Computed values

| compound | space group | system | method | remark | result |
|---|---|---|---|---|---|
| cubic Ir | Fm-3m | large 1-ML-high island on the (100)-oriented surface, unreconstructed, Wulff shape at 0 K from the step along [010] and the step along [011] | RPBE on rescaled PBEsol geometries | the same calculation in r2SCAN+rVV10 missed its lab check; not converged with the slab's thickness or the k-mesh | island width ratio w_max/w_min 1.41; total length of steps along [010], normalized to the island perimeter 0.0 %; total length of steps along [011], normalized to the island perimeter 100 % |
| Al3Sc | - | large monolayer island on the (111) surface, L12 structure, unreconstructed, Wulff shape at 0 K from the A step (close-packed, with a square microfacet), the B step (close-packed, with a triangular microfacet) and the open step along [11-2] | RPBE on rescaled PBEsol geometries | the same calculation in r2SCAN+rVV10 missed its lab check | island width ratio w_max/w_min 1.15; proportion of the island's total edge length formed by A-type steps 68 %; proportion of the island's edge length made up of B-type steps 32 %; relative contribution of open step edges parallel to [11-2] to the island's boundary length 0.0 % |